Calculated properties

Calculations on solid Os3(CO)10H2 (molecular crystal, space group P-1, 2 formula units per primitive cell) with r2SCAN+rVV10//rev-vdW-DF2 (remark: the same calculation in rev-vdW-DF2 missed its lab check on differences between like compounds; melting and decomposition are ignored) yield a decimal logarithm of the saturated vapour pressure in Pa at 0 °C of -4.3, a decimal logarithm of the saturated vapour pressure in Pa at 25 °C of -2.4, a decimal logarithm of the saturated vapour pressure in Pa at 50 °C of -0.8, a decimal logarithm of the saturated vapour pressure in Pa at 100 °C of 1.7 and a solid–vapour equilibrium temperature at 1 Torr of 384 K.
With DFT (LDA), we obtain for RP Sr₄Ti₃O₁₀ ((001) film clamped to the lattice of LaNiO3, space group Cmce) (remark: not checked against measurements; the Ruddlesden-Popper cell can't hold tilts that may lower it) a theoretical energy band gap of 2.2 eV.
With G0W0@ωB97X-D3(BJ)//ωB97X-D3(BJ), we obtain for gaseous Co(acac)(C2H4) (name: (acetylacetonato)(ethylene)cobalt) (remark: not checked against measurements) a vertical ionization energy from occupied level 37 (counted from the HOMO, degenerate levels as one) of 19.4 eV, a vertical ionization energy from occupied level 38 (counted from the HOMO, degenerate levels as one) of 22.4 eV, a vertical ionization energy from occupied level 39 (counted from the HOMO, degenerate levels as one) of 23.9 eV, a vertical ionization energy from occupied level 40 (counted from the HOMO, degenerate levels as one) of 24.3 eV, a vertical ionization energy from occupied level 41 (counted from the HOMO, degenerate levels as one) of 24.4 eV and a vertical ionization energy from occupied level 42 (counted from the HOMO, degenerate levels as one) of 31.2 eV.
Calculations on a magnesium–lithium defect pair (Mg_{Si}–Liᵢ) in alpha-quartz silicon dioxide (charge 0, spin 1/2, about C1 symmetry, nucleus: Li with 4 O at 1.87 to 2.07 Å and 1 Mg at 2.60 Å, part of the defect, 4.0 Å from the atom with the most spin) with r2SCAN on HSE06 geometries yield a ⁷Li isotropic hyperfine coupling constant of -0.38 MHz, a ⁷Li dipolar hyperfine coupling T (A∥ = a_iso + 2T) of 0.38 MHz, a ⁷Li quadrupole coupling constant (QCC) of -0.20 MHz and a local spin population from Voronoi analysis of 0.000 electrons.
With DD-r2SCAN, we obtain for a substitutional sulfur dopant (S_{C}) in diamond (carbon) (net spin moment: 0 μB for charge 0, 1 μB for charge -1) (remark: a lower electronic state was found; such barriers missed their lab check, and real ones can be far lower) a Marcus-theory energy barrier to electron capture, initial charge 0 of 0.00 eV.
Calculations on randomly placed Al vacancies in Ni5Al3 in Cmmm (6.2 per 100 lattice sites, or 17% of the Al sites, begun with parallel moments) with r2SCAN on PBEsol geometries (remark: this functional tends to overestimate metals' moments) yield a mean absolute local magnetic moment of 0.01 μ_B and a largest absolute magnetic moment on any atom of 0.65 μ_B.
Calculations on Sb on Hf's site in HfSiO4 in I41/amd (net spin 0 μB at charge -3 and 1 μB at charge -4) with DFT (r2SCAN) (remark: one charge is never the lowest (negative U); such barriers missed their lab check, and real ones can be far lower) yield a classical thermal barrier for electron capture from the 1D configuration-coordinate model, starting charge state -3 of 0.25 eV.
With DFT (r2SCAN), we obtain for substitutional Cl on the O site in amorphous In-Zn-O (In:Zn = 2:1) (in place of an O atom that was bonded to two Zn (1.96, 2.04 Å) and two In (2.13, 2.20 Å)) (remark: a learned potential made the glass; not checked against measurements; one site in one model) an incorporation energy of ½Cl₂ into the O vacancy (initial charge +2, final charge +1, Fermi energy at the CBM, negative if exothermic) of -1.37 eV.
Calculations on an In atom (bonded to 6 O; 3.53 Å from the defect) (the higher in shift of 2 such) at an O vacancy with one H 2.7 Å away (charge -1; as H on metal; the missing O was bonded to 1 In, 1 Ga and 1 Zn; the metals nearest to the vacant site are In at 1.3 Å, Ga at 1.6 Å, Zn at 2.7 Å, In at 3.1 Å and Ga at 3.4 Å) in non-crystalline InGaZnO₄ formed by cooling at 270 kelvin per picosecond with DFT (r2SCAN) (remark: not checked against measurements; a learned potential made the glass; metals trap two of the electrons, and in HSE06 such forms are almost never as stable as charge +1; without the cell's charged background, about 0.2 eV higher per unit of positive charge; with the core hole its sign may differ) yield an In 1s BE shift (initial state only) vs. mean In BE of the defect-free film of 0.39 eV and an In 1s BE shift (initial state only, same atom, defective minus pristine) of 0.19 eV.
With DFT (r2SCAN), we obtain for a freestanding [110]-oriented nanowire, 0.63 nm in diameter, of Os₂Al₃ in I4/mmm (wire stoichiometry Al₆Os₄, 10 atoms in the 1D unit cell, temperature 300 K, axial current flow) (remark: not checked against measurements; magnetic here, unlike the bulk, perhaps spuriously; functionals differ widely on its moments; another spin state competes) a G_ball of 2.98 G₀, a ballistic conductance per unit cross-sectional area of 0.741 ×10¹⁵ S/m², a (G_bal/A)/(G_bal/A)_bulk of 1.33, a ratio of electrical conductivity to that of the bulk for a common constant relaxation time of 1.20 and a majority-spin ballistic conductance fraction G_maj/(G_maj + G_min) of 49 %.
Calculations on Fe on Si's site in 4H-SiC in P63mc (on the hexagonal site of Si, net spin 4 μB at charge 0 and 5 μB at charge -1) with HISS (remark: such values missed their lab check) yield a reorganisation energy λ for q = 0, starting at the q = -1 equilibrium geometry of 0.31 eV, a Huang–Rhys factor S for relaxation in charge state 0 from the geometry of charge state -1 of 4.1, an effective vibrational energy ħΩ of the charge 0 state along the 0/-1 configuration coordinate of 66 meV, a reorganisation energy λ for q = -1, starting at the q = 0 equilibrium geometry of 0.33 eV, a Huang–Rhys factor S for relaxation in charge state -1 from the geometry of charge state 0 of 4.2 and an effective vibrational energy ħΩ of the charge -1 state along the 0/-1 configuration coordinate of 70 meV.
With HISS + transition-state theory with a kT/h prefactor, we obtain for a silicon dangling bond backed by two Si and one Ge near the interface of HfO₂/SiO₂ on Si₀.₇₅Ge₀.₂₅(001) biaxially strained to Si (0.4 Å into the Si0.75Ge0.25 from interface 1, the upper (001) face of Si0.75Ge0.25 against SiO2, total charge 0, reaction: Si-H + H2O → Si-OH + H2) (remark: one path at one site in one model; the molecule starts bonded to another atom; not checked against measurements) a log10 of the forward rate constant (s⁻¹) from the ZPE-corrected barrier at 125 °C of -26.4 and a log10 of the forward rate constant (s⁻¹) from the ZPE-corrected barrier at 400 °C of -10.1.